## Nb₂C (P3̄m1)
r2SCAN meta-GGA results
mean coefficient of linear thermal expansion at 1000 K: 5.6 ×10⁻⁶ K⁻¹
mean coefficient of linear thermal expansion at 1300 K: 5.6 ×10⁻⁶ K⁻¹